First-principles data

1. amorphous In-Ga-O with In:Ga = 2:1, O atom (bonded to 1 In and 2 Ga; 2.50 Å from the defect) at an O vacancy with one H 4.1 Å away (charge -1; as H on metal; the missing O was bonded to 1 In and 2 Ga; the metals nearest to the vacant site are In at 1.6 Å, In at 1.6 Å, In at 2.9 Å, In at 3.2 Å and Ga at 3.5 Å): LAK on r2SCAN geometries (remark: such values missed their lab check; a learned potential made the glass; metals trap two of the electrons, and in HSE06 such forms are almost never as stable as charge +1) ¹⁷O quadrupolar coupling constant C_Q 5.61 MHz
2. In-Ga-Zn oxide (amorphous, 2:1:3 metal atomic ratio), O atom (bonded to 2 In and 2 Zn at 1.97 to 2.19 Å), quenched structure 7, no defects: HSE06 on r2SCAN geometries (remark: such values missed their lab check; a learned potential made the glass) ¹⁷O quadrupolar coupling constant C_Q -2.77 MHz